Simulation summary

At the SevenNet-l3i5 (machine-learned potential) level, Sr4O2TeSe (Amm2) (remark: doubtful: the cell and its end members may not have kept one structure) shows an excess enthalpy over a mechanical mixture of Cmcm Sr2OTe and Cmcm Sr2OSe of 4.828 meV atom⁻¹.